First-principles data

A neutral Au vacancy (10-fold site) in Au$_{4}$Ag$_{7}$ [P-6m2, No. 187] (33-atom cell, Au-rich) was studied in DFT (PBEsol), where its formation enthalpy equals 0.95 eV. A neutral Ir vacancy in NaCaIrH$_{6}$ [F-43m, No. 216] (72-atom cell, from the pure elements) was studied in DFT (PBEsol), where its formation enthalpy equals 8.04 eV. Within hybrid DFT (HSE06), a neutral Ta vacancy in TaNbC [P3m1, No. 156] (27-atom cell, from the pure elements) (remark: doubtful: it includes the strain energy of another functional's geometry) is found to have a formation enthalpy of 5.68 eV. A neutral Se-on-S antisite in Ga4Se3S [C2/m] (32-atom cell, from the pure elements) was studied in DFT (LDA) (remark: doubtful: it includes the strain energy of another functional's geometry), where its formation enthalpy equals 0.29 eV. A neutral Cd vacancy (site 3 of 3) in MgCd$_{5}$Te$_{6}$ [R3, No. 146] (24-atom cell, from the pure elements) was studied in MACE-MPA-0 (machine-learned potential), where its formation enthalpy equals 1.91 eV. A neutral Ba vacancy in BaCu$_{2}$Al$_{3}$ [Cmcm, No. 63] (24-atom cell, from the pure elements) was studied in rev-vdW-DF2 (remark: doubtful: it includes the strain energy of another functional's geometry), where its formation enthalpy equals 2.08 eV. A neutral Te vacancy in Hf$_{3}$S$_{4}$Te$_{2}$ [P-3m1, No. 164] (36-atom cell, from the pure elements) was studied in HSE06+D3(BJ) (remark: doubtful: it includes the strain energy of another functional's geometry), where its formation enthalpy equals 3.49 eV. A neutral Au vacancy (site 3 of 3) in Ca$_{2}$MgAu$_{4}$Ga$_{3}$ [P-4m2, No. 115] (30-atom cell, from the pure elements) was studied in PET-OMat-S (machine-learned potential), where its formation enthalpy equals 1.66 eV. Within PET-OMAD-S (machine-learned potential), a neutral Al vacancy (site 2 of 3) in CuAl$_{5}$ [P-6m2, No. 187] (24-atom cell, Cu-rich) is found to have a formation enthalpy of 0.59 eV. Within WC, neutral O at an interstitial site in HfMoAs [P31m, No. 157] (27-atom cell, from the pure elements) (remark: doubtful: it includes the strain energy of another functional's geometry) is found to have a formation enthalpy of -1.93 eV. A neutral Al antisite on the Nb site in tetragonal Al3Cu3NbTa [#99] (32-atom cell, from the pure elements) was studied in r2SCAN+SOC (remark: doubtful: it includes the strain energy of another functional's geometry), where its formation enthalpy equals -0.50 eV. Within r2SCAN+rVV10, a neutral Cu vacancy in V$_{2}$PdCu [P4/mmm, No. 123] (32-atom cell, from the pure elements) is found to have a formation enthalpy of 2.04 eV. Within hybrid DFT (HSE06), a neutral Ca-on-Bi antisite in CaPt$_{7}$Bi$_{2}$P$_{2}$ [I4/mmm, No. 139] (24-atom cell, from the pure elements) (remark: doubtful: it includes the strain energy of another functional's geometry) is found to have a formation enthalpy of -1.64 eV. Within r2SCAN+rVV10, a neutral Ca vacancy (next to 4 Ca and 12 Ni) in Ca3LaNi8 [R3m] (36-atom cell, from the pure elements) (remark: doubtful: it includes the strain energy of another functional's geometry) is found to have a formation enthalpy of 1.00 eV. A neutral V vacancy in TaV2W3 [P4/mmm] (24-atom cell, from the pure elements) was studied in BEEF-vdW (remark: doubtful: it includes the strain energy of another functional's geometry), where its formation enthalpy equals 3.93 eV. Within MACE-MPA-0 (machine-learned potential), a neutral H interstitial in In3Ga2Al3N8 [Cmm2] (32-atom cell, from the pure elements) is found to have a formation enthalpy of 0.73 eV.